First-principles data

| Crystal | System | Functional | Remark | Initial-state contribution to the mean oxygen 1s binding-energy shift from the same atoms in the absence of the defect [eV] |
|---|---|---|---|---|
| Ga-Zn-O in the amorphous phase (Ga:Zn at. ratio 1:2) | 16 O atoms (those within 4 Å of the defect) at an O vacancy holding two H (charge 0; as two H on metals; the missing O was bonded to 2 Ga and 1 Zn; nearest metals Zn at 1.7 Å, Ga at 2.3 Å, Ga at 2.3 Å, Zn at 3.4 Å and Ga at 3.4 Å) | DFT (r2SCAN) | not checked against measurements; a learned potential made the glass | 0.07 |
| In-Zn-O in the amorphous phase (In:Zn at. ratio 2:1) | 9 O atoms (those within 4 Å of the defect) at an O vacancy (charge +2; the missing O was bonded to 4 In; nearest metals In at 2.4 Å, In at 2.5 Å, In at 2.5 Å, In at 2.7 Å and Zn at 3.5 Å) | DFT (r2SCAN) | not checked against measurements; a learned potential made the glass; without the cell's charged background, about 0.2 eV higher per unit of positive charge | 0.17 |